Calculated properties

Task: estimate the SevenNet-0 (machine-learned potential) result for tetragonal Mn3Pt in P-4m2, #115 (uniaxial strain ε = +0.8% along [100]) (remark: doubtful).
Answer: energy relative to the unstrained cell 0.252 meV/atom and uniaxial stress, positive in tension 0.796 GPa

Task: estimate the PET-OMat-S (machine-learned potential) result for monoclinic CoNiSi2 in P21, #4 ((010) biaxial strain, ε = +1.2%).
Answer: energy relative to the unstrained cell 2.809 meV/atom and mean in-plane stress, positive in tension 3.426 GPa

Task: estimate the DFT (r2SCAN) result for orthorhombic BaSrAl4S8 in C222, #21 ((100) biaxial strain, ε = +2%).
Answer: energy relative to the unstrained cell 4.152 meV/atom and mean in-plane stress, positive in tension 1.354 GPa

Q: What does PET-OMAD-S (machine-learned potential) give for wurtzite-derived Mg2PN3 (uniaxial strain ε = +2.4% along [010])?
A: The energy relative to the unstrained cell is 3.695 meV/atom and the uniaxial stress, positive in tension is 4.619 GPa.

Q: What does CHGNet 0.3.0 (machine-learned potential) give for cubic ZrTiTa12W2 in Fm-3, #202 (+3% [110] uniaxial strain, lateral dimensions fixed)?
A: The energy relative to the unstrained cell is 11.60 meV/atom and the uniaxial stress, positive in tension is 6.226 GPa.

Q: What does PET-OMAD-S (machine-learned potential) give for orthorhombic Fe2CoAl2Ga2 in Fmmm, #69 ((001) biaxial strain, ε = -4.5%)?
A: The energy relative to the unstrained cell is 69.07 meV/atom and the mean in-plane stress, positive in tension is -21.12 GPa.

Task: estimate the SevenNet-0 (machine-learned potential) result for cubic Mn8CoNi3Al4 in P-43m, #215 (uniaxial strain ε = +1.6% along [110]).
Answer: energy relative to the unstrained cell 0.654 meV/atom and uniaxial stress, positive in tension 1.338 GPa

Task: estimate the PET-MAD-S 1.6 (machine-learned potential) result for tetragonal TiAu4 in I4/m, #87 ((001) biaxial strain, ε = +2%).
Answer: energy relative to the unstrained cell 3.691 meV/atom and mean in-plane stress, positive in tension 1.666 GPa

Q: What does MACE-MPA-0 (machine-learned potential) give for trigonal Ga4Al2As3Sb3 in P3m1, #156 ((0001) biaxial strain, ε = +1.5%)?
A: The energy relative to the unstrained cell is 4.092 meV/atom and the mean in-plane stress, positive in tension is 1.605 GPa.

Q: What does PET-OMat-S+D3(BJ) (machine-learned potential) give for trigonal Bi5SbS4Te5 in P3m1, #156 (+2% equibiaxial strain in (0001), other strain components zero)?
A: The energy relative to the unstrained cell is 7.424 meV/atom and the mean in-plane stress, positive in tension is 1.895 GPa.

Task: estimate the MACE-MPA-0 (machine-learned potential) result for hexagonal Zr4ZnC2Bi in P-6m2, #187 ((10-10) biaxial strain, ε = +2%).
Answer: energy relative to the unstrained cell 8.146 meV/atom and mean in-plane stress, positive in tension 3.561 GPa

Q: What does SevenNet-l3i5 (machine-learned potential) give for monoclinic InAlTe2 in Cm, #8 (uniaxial strain ε = +1.5% along [100])?
A: The energy relative to the unstrained cell is 0.740 meV/atom and the uniaxial stress, positive in tension is 0.475 GPa.

Q: What does DFT (r2SCAN) give for orthorhombic Cd4SeTeS2 in Amm2, #38 (+1.6% equibiaxial strain in (100), other strain components zero)?
A: The energy relative to the unstrained cell is 4.474 meV/atom and the mean in-plane stress, positive in tension is 1.767 GPa.

Q: What does PET-OMat-S (machine-learned potential) give for orthorhombic Ag3AsS4 in Pmn21, #31 ((100) biaxial strain, ε = +1%)?
A: The energy relative to the unstrained cell is 1.044 meV/atom and the mean in-plane stress, positive in tension is 0.704 GPa.

Q: What does SevenNet-0 (machine-learned potential) give for trigonal CdLaAu2Zn2 in P-3m1, #164 (uniaxial strain ε = +2.25% along [11-20])?
A: The energy relative to the unstrained cell is 1.706 meV/atom and the uniaxial stress, positive in tension is 1.138 GPa.

Task: estimate the r²SCAN+rVV10 result for rhombohedral PoSe2 in R-3m, #166 (uniaxial strain ε = +1% along [1-100]).
Answer: energy relative to the unstrained cell 0.562 meV/atom and uniaxial stress, positive in tension 0.650 GPa

Q: What does DFT (PBEsol) give for monoclinic Rb3KZn2Pb2 in Pm, #6 ((001) biaxial strain, ε = -2.25%)?
A: The energy relative to the unstrained cell is 1.595 meV/atom and the mean in-plane stress, positive in tension is -0.274 GPa.

Task: estimate the spline MEAM (force field) result for body-centered cubic Mo ((111) biaxial strain, ε = -0.75%).
Answer: energy relative to the unstrained cell 2.098 meV/atom and mean in-plane stress, positive in tension -2.839 GPa

Task: estimate the SevenNet-l3i5 (machine-learned potential) result for Ge10Sn3SiC2 in Cm (+1.2% uniaxial strain along [010]).
Answer: energy relative to the unstrained cell 0.492 meV/atom and uniaxial stress, positive in tension 0.578 GPa

Q: What does PET-MAD-S 1.6 (machine-learned potential) give for CaAgTeF in P4/nmm (+0.5% uniaxial strain along [001])?
A: The energy relative to the unstrained cell is 0.081 meV/atom and the uniaxial stress, positive in tension is 0.244 GPa.

Task: estimate the MS0 result for monoclinic Sn4SSe3 in C2/m, #12 (uniaxial strain ε = -0.8% along [001]).
Answer: energy relative to the unstrained cell 0.367 meV/atom and uniaxial stress, positive in tension -0.540 GPa

Q: What does DFT (r2SCAN) give for orthorhombic Zn2PN3 in Cmc21, #36 (+2% equibiaxial strain in (001), other strain components zero)?
A: The energy relative to the unstrained cell is 11.43 meV/atom and the mean in-plane stress, positive in tension is 8.610 GPa.

Task: estimate the PET-OMat-S (machine-learned potential) result for Zr3Ni4Ge2Si2 in Immm (+2% biaxial strain in the (010) plane).
Answer: energy relative to the unstrained cell 10.49 meV/atom and mean in-plane stress, positive in tension 5.488 GPa

Q: What does PET-OMat-S+D3(BJ) (machine-learned potential) give for rhombohedral KNaSr2Cl6 in R3, #146 (uniaxial strain ε = +2.25% along [11-20])?
A: The energy relative to the unstrained cell is 0.976 meV/atom and the uniaxial stress, positive in tension is 0.473 GPa.

Task: estimate the PET-MAD-S 1.6 (machine-learned potential) result for dhcp Al in P63/mmc (+0.75% biaxial strain in the (0001) plane).
Answer: energy relative to the unstrained cell 0.833 meV/atom and mean in-plane stress, positive in tension 1.101 GPa

Q: What does DFT (r2SCAN) give for Sr4Zr3O10 in I4/mmm (-1% uniaxial strain along [110])?
A: The energy relative to the unstrained cell is 0.993 meV/atom and the uniaxial stress, positive in tension is -1.995 GPa.

Q: What does PET-OMat-S (machine-learned potential) give for monoclinic Ag9Cu in C2/m, #12 (uniaxial strain ε = +1% along [001])?
A: The energy relative to the unstrained cell is 0.236 meV/atom and the uniaxial stress, positive in tension is 0.433 GPa.

Q: What does MACE-MPA-0 (machine-learned potential) give for orthorhombic Zr8Co3Cu in C222, #21 ((010) biaxial strain, ε = -1%)?
A: The energy relative to the unstrained cell is 1.411 meV/atom and the mean in-plane stress, positive in tension is -1.201 GPa.

Task: estimate the DFT (PBEsol) result for stannite Cu2HgSnSe4 ((001) biaxial strain, ε = -1.2%).
Answer: energy relative to the unstrained cell 1.398 meV/atom and mean in-plane stress, positive in tension -0.726 GPa

Task: estimate the DFT (r2SCAN) result for orthorhombic Li6TaBiO8 in Fmm2, #42 (uniaxial strain ε = -2% along [010]).
Answer: energy relative to the unstrained cell 1.853 meV/atom and uniaxial stress, positive in tension -3.092 GPa

Q: What does SevenNet-0 (machine-learned potential) give for trigonal Pt9LiAg2 in P-3m1, #164 ((0001) biaxial strain, ε = -0.8%)?
A: The energy relative to the unstrained cell is 1.573 meV/atom and the mean in-plane stress, positive in tension is -2.060 GPa.

Task: estimate the DFT (PBEsol) result for monoclinic Cu2GeSe3 in Cc, #9 ([100]–[010] shear strain: +2.4%).
Answer: energy relative to the unstrained cell 1.256 meV/atom and shear stress 0.790 GPa